Computed values

crystalline silicon (Fd-3m) with 9.2×10²⁰ cm⁻³ of aluminum impurities occupying 1.85% of the lattice sites, neutral dopants arranged periodically, fixed undoped r2SCAN cell, without spin-orbit interaction by TASK on r²SCAN geometries (remark: not checked against measurements) → E<sub>V</sub>(doped) − E<sub>V</sub>(undoped) with the host cores aligned 0.176 eV, Bloch character retained by the valence band edge 90 %, Al character of the VBM 4.4 %, energy shift of the bottom of the conduction band on doping, with the cores of the host atoms lined up 0.071 eV, spectral weight P<sub>Km</sub>(k) of the conduction band edge state 98 %, Al character of the CBM 1.2 %
β-Ga2O3 (C2/m), interstitial O next to interstitial O, charge +1, spin 1/2, about C1 symmetry, nucleus: O with 1 O at 1.43 Å and 1 Ga at 1.86 Å, part of the defect, 2.53 Å from the atom with the most spin by PBEsol on HSE06 geometries (remark: this charge is never the stable one) → Fermi contact hyperfine coupling a<sub>iso</sub> of ¹⁷O -1.53 MHz, anisotropic ¹⁷O hyperfine coupling constant b (A∥ = a + 2b) -8.39 MHz, ¹⁷O nuclear quadrupole coupling e²Qq/h -18.2 MHz, spin-up minus spin-down electron count in the atom's Voronoi cell 0.048 electrons
the gas-phase dissociative electron attachment e⁻ + GaCl2(StBu) → GaCl(StBu) + Cl⁻ by ωB97M-V//ωB97X-D3(BJ) (remark: not checked against measurements) → thermodynamic threshold (T = 0 K) 0.63 eV
non-crystalline In–Ga–Zn oxide with [In]:[Ga]:[Zn] = 5:1:3, In atom (bonded to 5 O at 2.08 to 2.17 Å), defect-free, melt-quenched sample 2 by r²SCAN with semicore states (remark: such values missed their lab check, which had only other elements; a learned potential made the glass; the sign means little, as η is near 1) → QCC C_Q for In-115 235 MHz
the gas-phase ion-pair formation e⁻ + SiH3OO → O2⁻ + SiH3⁺ + e⁻, parent molecule: silylperoxyl radical by B2GP-PLYP-D3(BJ)//ωB97X-D3(BJ) (remark: not checked against measurements) → thermodynamic threshold (T = 0 K) 9.66 eV
2H-tungsten disulfide, Ru dopant on a W site, chemical potentials referenced to the elemental phases by rev-vdW-DF2 with HSE06 band edges (remark: not checked against measurements) → E<sub>form</sub> (E<sub>F</sub> at midgap) 2.87 eV, defect charge state q (E<sub>F</sub> at midgap) 0.00 e
dimer-reconstructed Si(100)-(2×1) surface with each dimer atom capped by one Br, etch step (*Si)2(*SiBr)SiBr → the surface without it + SiBr2(g) (SiBr2 leaving, with its neighbour's Br), periodic surface cell, 1.18 nm² in area by HSE06-D3(BJ)//r²SCAN+rVV10 (remark: r2SCAN+rVV10 missed its lab check on desorption; for the first to leave a perfect terrace; other bonds change too) → reaction energy with the separated products as the final state 5.90 eV
amorphous In-Zn oxide (In:Zn = 1:5), Zn atom (with a share of the trapped electrons; neighbours O at 1.97, 1.98 and 2.00 Å; nearest metal In at 2.80 Å; 4.17 Å from the defect) at interstitial H (charge -1; as a hydroxyl; nearest metals Zn at 2.4 Å, Zn at 2.4 Å, Zn at 2.6 Å, Zn at 2.8 Å and Zn at 2.9 Å) by r2SCAN (remark: a learned potential made the glass; it may ionize in a larger cell; metals trap two of the electrons, and in HSE06 such forms are almost never as stable as charge +1; includes a lasting rearrangement of the glass) → Δn<sub>s</sub> in the atomic sphere relative to the same atom without the defect 0.06
PdBaAs<sub>2</sub> (Cmcm), after r2SCAN structural relaxation, unit cell with c < a < b by HSE06 + Boltzmann transport with a constant mean free path (remark: the same calculation in r2SCAN missed its lab check; may not be converged; so anisotropic that a polycrystal's value can lie far from the mean) → effective carrier density derived from the magnitude of the averaged Hall coefficient at 295 K 1.42 ×10²² cm⁻³, Hall mobility per nanometre of carrier mean free path (T = 295 K) 1.84 cm² V⁻¹ s⁻¹
Ge (Fd-3m) with B on 0.463% of the Ge sites (2.0×10²⁰ cm⁻³), periodic array of neutral dopants, at the undoped r2SCAN lattice, no spin-orbit coupling, conduction band edge taken at L by r2SCAN (remark: not checked against measurements) → hole–dopant coupling strength (RMS matrix element × cell volume, Δk = 0.37 Å⁻¹, 0.16 eV from the VBM) 43 eV Å³
reaction Ir(EtCp)(cod)* → Ir(cyclo[C(CHCH3)CHCHCHCH])(cod)* + H* on Ir(111) precovered with 3.7 NH per nm², 1.61 nm² cell, cod: 1,5-cyclooctadiene by harmonic transition-state theory on r²SCAN+rVV10//rev-vdW-DF2 (remark: the same calculation in rev-vdW-DF2 missed its lab check on clean surfaces' barriers; the search may have missed a lower arrangement of the layer; any barrier to entering the layer is left out; may be too fast, as any rise to the separated fragments isn't counted) → base-10 logarithm of the reaction probability per incident gas molecule at 300 °C, if not blocked by the layer -0.1
methylated a-SiO<sub>2</sub> (SiOCH model) with 2.8 Si-CH<sub>3</sub> and 1.4 OH per nm², bis(ethylcyclopentadienyl)ruthenium adsorbed on a full inhibitor layer of butanoic acid (bound by nPrCOOH + OH* → C4H7O2* + H2O; 0.7 per nm²), 1.45 nm² of surface per supercell by transition-state theory on r²SCAN+rVV10 (remark: not checked against measurements; one patch of a glass that a learned potential made; the slab may have a lower form; with estimated vibrations) → Arrhenius parameter E<sub>a</sub> of molecular desorption at 250 °C 0.58 eV, log10 of the pre-exponential for desorption of the adsorbed molecule without reaction, in s⁻¹, at 250 °C 18.2, common logarithm of k<sub>des</sub> in s⁻¹ for the molecularly adsorbed species leaving intact at 150 °C 11.3, common logarithm of k<sub>des</sub> in s⁻¹ for the molecularly adsorbed species leaving intact at 250 °C 12.7
gaseous WOCl4(OMe2)⁻, doublet, anion of: tetrachloro(dimethyl ether)oxotungsten by ωB97X-D3(BJ) → zero-point vibrational energy (ZPVE) 2.476 eV
*BHCl<sub>2</sub> → *BCl<sub>2</sub> + *H over Ru(0001) by harmonic transition-state theory on rev-vdW-DF2 (remark: this method missed its lab check on barriers) → log10 of the forward rate coefficient in s⁻¹ at 200 °C 12.3, log10 of the forward rate coefficient in s⁻¹ at 300 °C 12.5, log10 of the forward rate coefficient in s⁻¹ at 400 °C 12.7, 300 °C reverse rate constant per site at unit coverages, log10(k/s⁻¹) 12.1, log10 of the fraction of gas-phase collisions with the surface that lead to reaction at 300 °C 0.0
CH<sub>2</sub>N* → CH<sub>2</sub>* + N* on the Si-terminated NiSi<sub>2</sub>(111) surface by rev-vdW-DF2 (remark: not checked against measurements) → Δ<sub>r</sub>E for separately adsorbed species 0.88 eV
Si-O bond breaking by OH⁻(aq) in SiO<sub>2</sub> modeled as a Si(OH)<sub>3</sub>-OSi(OH)<sub>3</sub> cluster, 2 extra explicit H2O, [etchant] = 1 M, associative pathway by LC-ωPBE-D3(BJ)/SMD//B3LYP-D4 (remark: this method missed its lab check) → effective activation Gibbs energy at 25 °C (maximum rise above the lowest preceding minimum, reactants included) 43.2 kJ mol⁻¹, log10 of the pseudo-first-order Eyring rate constant per bond in s⁻¹ at 25 °C and 1 mol/L etchant 5.2